Calculated properties

| Compound | Symmetry | System | Theory | Remark | Result |
|---|---|---|---|---|---|
| orthorhombic Al4AgCuCo2 | C222 | - | MACE-MPA-0 (machine-learned potential) | - | volume per atom 13 Å³/atom |
| orthorhombic Cu2Co5 | Immm | - | BEEF-vdW | doubtful: it includes the strain energy of another functional's geometry | formation energy 0.1 eV atom⁻¹ |
| hexagonal Ni3MnMg2 | P63/mmc | - | PBEsol+SOC | - | theoretical electronic band gap 0.0 eV |
| rhombohedral Al2Ga5Sb7 | R3m | neutral antisite Ga on the Sb sublattice (Ga(Sb)) (site 1 of 7), 42-atom cell | DFT-r2SCAN | - | mean radial displacement of the defect's first coordination shell (positive outward) -0.174 Å; greatest distance moved by any host atom 0.185 Å |
| rhombohedral CrFrSe2 | R3m | As-on-Se substitution (As(Se)) (site 1 of 2), 1 in 14 | DFT-r2SCAN | - | net spin magnetic moment per cell 20 μ_B; highest spin moment of any atom 3.249 μ_B |
| Pd4SrSi4 | - | (100) film, about 8 Å thick (on the ordered crystal's own axes), with Pt for the outermost Pd | DFT-PBEsol | - | work function φ 4.5 eV |
| Hf3Zr3VBi2 | P31m | Ta substituting for Zr, 1 in 9 | DFT-r2SCAN | - | substitution energy 1.5 eV |
| (110) tetragonal AgBO2 surface | I-42d | 11.5 Å film | DFT (LDA) | doubtful: it includes the strain energy of another functional's geometry | specific surface energy 0.8 J m-2 |
| tetragonal Ag3SiTe4 | I-42m | Ga-on-Si substitution (Ga(Si)), 1 in 5 | DFT-HSE06 | - | N(E) within ~0.4 eV of EF 0.478 states/eV per atom |
| AlBNP | Pmc21 | O substituting for N, 1 in 8 | AM05 | - | theoretical largest energy gap near the Fermi level 0.839 eV; theoretical E_LUMO − E_HOMO 0.000 eV |
| (100) tetragonal CoCu2Sr2O2Se2 surface | I4/mmm | 5.8 Å film | DFT-HSE06 | doubtful: the run may have ended in a false, metastable or unconverged electronic or spin state | theoretical electronic band gap 0.7 eV |
| hexagonal Al2Ti | P63/mmc | - | BEEF-vdW | - | N(E) within ~0.4 eV of EF 0.510 states/eV per atom |
| HfAuN | R-3m | (10-11) surface, 12.1 Å film | r2SCAN+rVV10+SOC | doubtful: it includes the strain energy of another functional's geometry | specific surface energy 1.6 J m-2 |
| ZnSnPSb | Cc | - | PET-OMat-S (machine-learned potential) | - | lowest zone-center optical phonon frequency (negative if imaginary) 58.31 cm^-1 |
| Cd4SeS3 | Amm2 | - | PBE0@PBE | - | theoretical electronic band gap 2.5 eV |
| CaLaRh2 | P4/mmm | neutral La vacancy, 32-atom cell, from the pure elements | DFT-HSE06 | doubtful: it includes the strain energy of another functional's geometry | defect formation energy 3.9 eV |